We ran PBE+D3 on the (11-20) surface plane of CdHgTe2 (P3m1) (6.9 Å thick layer) and found that its γ_surf is 0.27 J/m2.

When a 2D sheet of Ge2TeSe is calculated with PBE, the mixing energy relative to isostructural GeSe and GeTe sheets is 8.688 meV per atom.

When the point defect N_O (next to 1 Cd, 1 Mg and 2 Zn) in MgCdZnO3 (Cmc2_1) (16.7% N doping) is calculated with PBE, the lattice parameter a is 3.384 Å, the b-axis length is 18.33 Å, the c-axis length is 5.292 Å, the avg. dopant–NN distance (4 neighbors) is 2.087 Å and the per-atom volume change ΔV/V0 is 0.339 %.

We ran PBEsol on the (10-10) surface plane of MoP (P6_3/mmc) (11.1 Å thick layer) and found that its electron work function is 4.82 eV.

When the (001) surface plane of MgSiO3 (Pnma) (7.2 Å thick layer) is calculated with rigid-ion Morse (force field), the γ_surf is 1.85 J/m2.

We ran PBEsol on MgCdZn2Ge2O8 (Imm2) and found that its cell volume per atom is 11.1 Å^3/atom.

When the point defect Zn_In (next to 1 As and 3 P) in In2AsP (P3m1) (1 out of 18) is calculated with r²SCAN, the theoretical maximum bandgap in the neighbourhood of the Fermi energy is 0.609 eV and the theoretical E_gap (HOMO-LUMO) is 0.000 eV.

We ran r²SCAN+D3(BJ) on a 2D sheet of Mo4Se5S3 (Cm) (2 ML) and found that its theoretical lowest direct bandgap is 1.553 eV.